formula, space group, case, functional, result
trigonal Zn2SSe, P3m1, biaxially strained by +2% in the (0001) plane, GGA-PBEsol, relative change in the (0001) interplanar spacing -1.208 %
Ga3AlN4, Pm, -2% biaxial strain in the (001) plane, GFN1-xTB (tight binding), E_strain 6.528 meV per atom; average in-plane stress (tensile positive) -4.184 GPa
rhombohedral PbSi5N8, R-3m, -, r²SCAN, crystallographic density Dx 5.804 g/cm3; average nearest-neighbor distance 1.855 Å; cell length a 5.648 Å; c lattice constant 14.28 Å; mean Pb-site bond distance (CN = 6) 2.134 Å
rhombohedral indium gallium aluminum phosphide InGaAl2P4, R3m, -1.5% uniaxial deformation along [0001], PET-OMat-S+D3(BJ) (machine-learned potential), E_strain 2.221 meV per atom; axial stress under uniaxial loading (tensile positive) -2.154 GPa